amorphous InGaZnO4, Ga atom (bonded to 6 O; 2.68 Å from the defect) at interstitial H (charge +1; as a hydroxyl; nearest metals Zn at 2.2 Å, In at 2.6 Å, Ga at 2.7 Å, In at 2.8 Å and Ga at 2.9 Å) by HSE06 on r2SCAN geometries (remark: such values missed their lab check; a learned potential made the glass) -> quadrupole coupling C_Q of ⁷¹Ga 18.6 MHz